When the (103) surface of C11b tungsten silicide is calculated with r2SCAN meta-GGA, the workfunction is 4.55 eV. In experiments on WSi2 (I4/mmm), the work function is 4.62 eV.
When Cu3Sc2GaO6 (P63/mcm, no. 193) is calculated with r2SCAN meta-GGA, the modulus of elasticity in shear is 52 GPa and the E is 140 GPa.